Simulation summary

1. MgFe₂O₃ (space group P1̄, No. 2): r²SCAN+U formation enthalpy -1.96 eV per atom
2. YCd₂Sc₃Te₈ (space group R3̄m, No. 166): r²SCAN+rVV10 mass density 5.37 g/cm³, E_coh 4.04 eV per atom